First-principles data

* monoclinic Sn$_2$Cd$_2$Se$_3$Te (space group Pm, monoclinic): MVS mean density of states in a window of roughly ±0.2 eV centred on E$_F$ 0.071 states/eV per atom